Computed values

According to DFT-HSE06, NaMg4V3O12 (No. 122) has an electronic contribution to the dielectric constant of 3.34, a real part of the refractive index of 1.83, a double refraction of 0.069, a sub-bandgap reflectance of 0.086 and an electronic contribution to the polarizability of 23.6 Å³ per formula unit.
At the r2SCAN and HSE06 level, wurtz-stannite Cu2MnSiSe4 shows an electronic contribution to the dielectric constant of 6.73, an ε0 − ε∞ of 1.87, a real part of the refractive index of 2.60, a double refraction of 0.079, a sub-bandgap reflectance of 0.197 and an electronic contribution to the polarizability of 27.2 Å³ per formula unit.
According to DFT-r2SCAN, HoCuS2 (No. 62) has an electronic contribution to the dielectric constant of 7.16, an ε0 − ε∞ of 7.42, a real part of the refractive index of 2.68, a double refraction of 0.176, a sub-bandgap reflectance of 0.208 and an electronic contribution to the polarizability of 13.1 Å³ per formula unit.
According to DFT-r2SCAN, barium gallate (No. 40) has an electronic contribution to the dielectric constant of 3.22, an ε0 − ε∞ of 9.99, a real part of the refractive index of 1.80, a double refraction of 0.023, a sub-bandgap reflectance of 0.081 and an electronic contribution to the polarizability of 11.2 Å³ per formula unit.
According to DFT-HSE06, lutetium disilicate (No. 14) has an electronic contribution to the dielectric constant of 3.01, a real part of the refractive index of 1.74, a double refraction of 0.045, a sub-bandgap reflectance of 0.072 and an electronic contribution to the polarizability of 13.1 Å³ per formula unit. In experiments on Lu2Si2O7 (C2/m), the refractive index is 1.74 (Ce-doped).
According to DFT-r2SCAN, Ba3Ti3O6(BO3)2 (No. 189) (remark: has imaginary modes) has an electronic contribution to the dielectric constant of 4.59, a real part of the refractive index of 2.14, a double refraction of 0.176, a sub-bandgap reflectance of 0.132, an electronic contribution to the polarizability of 33.3 Å³ per formula unit and a highest infrared-active longitudinal optical mode frequency of 1375 cm⁻¹.
According to DFT-HSE06, AlSiO3(OH) (No. 14) has an electronic contribution to the dielectric constant of 3.01, a real part of the refractive index of 1.74, a double refraction of 0.021, a sub-bandgap reflectance of 0.072 and an electronic contribution to the polarizability of 5.17 Å³ per formula unit. Experiment gives AlSiO3(OH) (pianlinite) a refractive index of 1.539 (at 589 nm, single value).
At the DFT-r2SCAN level, La4Bi2O9 (No. 1) shows an electronic contribution to the dielectric constant of 4.08, an ε0 − ε∞ of 13.8, a real part of the refractive index of 2.02, a double refraction of 0.117, a sub-bandgap reflectance of 0.114 and an electronic contribution to the polarizability of 36.1 Å³ per formula unit.
According to r2SCAN and HSE06, La2ZnRuO6 (No. 148) has an electronic contribution to the dielectric constant of 5.32, an ε0 − ε∞ of 24.7, a real part of the refractive index of 2.31, a double refraction of 0.054, a sub-bandgap reflectance of 0.156 and an electronic contribution to the polarizability of 17.5 Å³ per formula unit.
According to r2SCAN and r2SCAN+rVV10, Nb3TeI7 (No. 156) has an electronic contribution to the dielectric constant of 8.49, an ε0 − ε∞ of 1.34, a real part of the refractive index of 2.91, a double refraction of 0.337, a sub-bandgap reflectance of 0.239 and an electronic contribution to the polarizability of 60.3 Å³ per formula unit.
At the DFT-HSE06 level, Mg2Ge2As3P (No. 5) shows an electronic contribution to the dielectric constant of 9.10, a real part of the refractive index of 3.02, a double refraction of 0.116, a sub-bandgap reflectance of 0.252 and an electronic contribution to the polarizability of 33.4 Å³ per formula unit.
At the r2SCAN+U and HSE06 level, Ba4MnRuO8 (No. 65) shows an electronic contribution to the dielectric constant of 4.85, an ε0 − ε∞ of 14.9, a real part of the refractive index of 2.20, a double refraction of 0.029, a sub-bandgap reflectance of 0.141 and an electronic contribution to the polarizability of 29.0 Å³ per formula unit.
At the r2SCAN and r2SCAN+rVV10 level, RbLuSe2 (No. 166) shows an electronic contribution to the dielectric constant of 5.05, an ε0 − ε∞ of 5.81, a real part of the refractive index of 2.25, a double refraction of 0.260, a sub-bandgap reflectance of 0.148 and an electronic contribution to the polarizability of 15.8 Å³ per formula unit.
According to DFT-r2SCAN, K2LiBO3 (No. 5) has an electronic contribution to the dielectric constant of 2.47, an ε0 − ε∞ of 6.19, a real part of the refractive index of 1.57, a double refraction of 0.048, a sub-bandgap reflectance of 0.050 and an electronic contribution to the polarizability of 7.42 Å³ per formula unit.
At the r2SCAN+U and PBEsol+U level, BiMnSbO6 (No. 163) shows an electronic contribution to the dielectric constant of 6.84, an ε0 − ε∞ of 20.8, a real part of the refractive index of 2.61, a double refraction of 0.088, a sub-bandgap reflectance of 0.200 and an electronic contribution to the polarizability of 18.0 Å³ per formula unit.
At the r2SCAN+U and HSE06 level, Ca2MnO3 (No. 164) shows an electronic contribution to the dielectric constant of 3.68, an ε0 − ε∞ of 13.6, a real part of the refractive index of 1.92, a double refraction of 0.019, a sub-bandgap reflectance of 0.099 and an electronic contribution to the polarizability of 8.62 Å³ per formula unit.